Calculated properties

Calculations on an O atom (neighbours Ga at 1.84 Å (which has 5 O), Ga at 1.87 Å (5 O), Zn at 1.94 Å (5 O); 2.4 Å from the defect) at interstitial H (charge -1; as H on metal; nearest metals In at 1.8 Å, Ga at 2.5 Å, Zn at 2.7 Å, In at 3.0 Å and Ga at 3.1 Å) in amorphous In-Ga-Zn oxide (In:Ga:Zn = 3:2:1) with r2SCAN (remark: such values missed their lab check; a learned potential made the glass; usually not the lowest form at this charge) yield a quadrupole coupling C_Q of ¹⁷O of 5.27 MHz and a field-gradient asymmetry η of 0.43.
Calculations on an O atom (bonded to 2 In and 2 Ga; 2.89 Å from the defect) at an O vacancy (charge 0; the missing O was bonded to 2 Ga; nearest metals Ga at 1.6 Å, Ga at 1.7 Å, Ga at 2.6 Å, In at 3.3 Å and In at 3.5 Å) in amorphous indium gallium oxide with an atomic In:Ga ratio of 1:2 with r2SCAN (remark: such values missed their lab check; a learned potential made the glass) yield a quadrupole coupling C_Q of ¹⁷O of -3.01 MHz and a field-gradient asymmetry η of 0.78.
With HSE06 on r2SCAN geometries, we obtain for an O atom (bonded to 1 Ga and 3 Zn at 1.94 to 2.24 Å) in amorphous oxide with a metal composition of In:Ga:Zn = 2:1:3 (defect-free, quenched sample 5) (remark: such values missed their lab check; a learned potential made the glass) a quadrupole coupling C_Q of ¹⁷O of 2.76 MHz.
With LAK on r2SCAN geometries, we obtain for an O atom (bonded to 4 In; 3.51 Å from the defect) at an O vacancy holding one H (charge -1; as H on metal; the missing O was bonded to 4 In; nearest metals In at 2.2 Å, In at 2.3 Å, In at 2.5 Å, In at 2.6 Å and Ga at 3.5 Å) in amorphous oxide with a metal composition of In:Ga:Zn = 3:1:1 (remark: such values missed their lab check; a learned potential made the glass; it may ionize in a larger cell; metals trap two of the electrons, and in HSE06 such forms are almost never as stable as charge +1) a quadrupole coupling C_Q of ¹⁷O of -1.87 MHz.